First-principles data

Q: What does r2SCAN on HSE06 geometries give for the nitrogen–hydrogen complex (N_O–H_i) in HfO2 [Pca2_1] (charge -1, spin 1/2, on the O site with 3 Hf at a mean 2.10 Å, about C1 symmetry, nucleus: O with 1 H at 2.00 Å and 4 Hf at 2.12 to 2.24 Å, 2.21 Å from the atom with the most spin) (remark: this charge is never the stable one; the electron may be partly the host's own; the sign means little, as η is near 1)?
A: The oxygen-17 quadrupole coupling constant (QCC) is 1.09 MHz.

Q: What does r2SCAN on HSE06 geometries give for the aluminum–aluminum complex (Al_Zr–Al_Zr) in ordered Hf0.5Zr0.5O2 [Pc] (polar orthorhombic phase, Hf and Zr in alternate (001) planes, charge -1, spin 1/2, about C1 symmetry, nucleus: O with 1 Al at 1.87 Å and 1 Hf at 2.21 Å, with the most spin) (remark: this charge is never the stable one)?
A: The oxygen-17 quadrupole coupling constant (QCC) is -11.3 MHz and the Voronoi spin population of the atom is 0.701 electrons.

Task: estimate the r2SCAN on HSE06 geometries result for the fluorine–hydrogen complex (F_O–H_i) in theta-Al2O3 (charge +1, spin 1/2, on the O site with 3 Al at a mean 1.83 Å, about C1 symmetry, nucleus: O with 4 Al at 1.82 to 2.02 Å, 2.3 Å from the atom with the most spin) (remark: this charge is never the stable one).
Answer: oxygen-17 quadrupole coupling constant (QCC) -1.01 MHz and Voronoi spin population of the atom 0.021 electrons

Q: What does r2SCAN on HSE06 geometries give for Hf on Zr's site next to Mg on Zr's site in monoclinic ZrO2 [P21/c] (charge -1, spin 1/2, about C1 symmetry, nucleus: O with 2 Zr at 1.99 to 2.02 Å and 1 Mg at 2.14 Å, 2.77 Å from the atom with the most spin) (remark: this charge is never the stable one)?
A: The oxygen-17 quadrupole coupling constant (QCC) is 1.21 MHz and the Voronoi spin population of the atom is 0.039 electrons.

Task: estimate the r2SCAN on HSE06 geometries result for the oxygen–oxygen complex (O_i–O_i) in cubic Y2O3 (charge +1, spin 1/2, about C1 symmetry, nucleus: O with 1 O at 1.32 Å and 3 Y at 2.33 to 2.64 Å, 1.32 Å from the atom with the most spin).
Answer: oxygen-17 quadrupole coupling constant (QCC) -15.1 MHz and Voronoi spin population of the atom 0.345 electrons

Q: What does r2SCAN on HSE06 geometries give for Zr on Si's site next to interstitial O in α-quartz SiO2 [P3221] (charge +1, spin 1/2, about C1 symmetry, nucleus: O with 1 Si at 1.61 Å and 1 Zr at 1.92 Å, 2.63 Å from the atom with the most spin)?
A: The oxygen-17 quadrupole coupling constant (QCC) is -2.44 MHz and the Voronoi spin population of the atom is 0.026 electrons.

Q: What does r2SCAN on HSE06 geometries give for a platinum-for-titanium substitution (Pt_Ti) in rutile TiO2 [P4_2/mnm] (charge -1, spin 1/2, about D2h symmetry, nucleus: O with 2 Ti at 1.91 to 1.95 Å and 1 Pt at 2.02 Å, 2.02 Å from the atom with the most spin, mean of 4 alike)?
A: The oxygen-17 quadrupole coupling constant (QCC) is -6.01 MHz and the Voronoi spin population of the atom is 0.005 electrons.

Task: estimate the r2SCAN on HSE06 geometries result for a cobalt-for-hafnium substitution (Co_Hf) in zircon-type HfSiO4 (charge +1, spin 3, about C1 symmetry, nucleus: O with 1 Si at 1.72 Å and 1 Hf at 2.41 Å, 2.34 Å from the atom with the most spin) (remark: a lower, rearranged state exists; the ground state is unsure).
Answer: oxygen-17 quadrupole coupling constant (QCC) -9.64 MHz and Voronoi spin population of the atom 0.716 electrons